First-principles data

We ran GFN1-xTB (tight binding) on 6H-silicon carbide (started as P63mc) and found that its energy relative to the P3m1 structure is -3.73 meV/atom.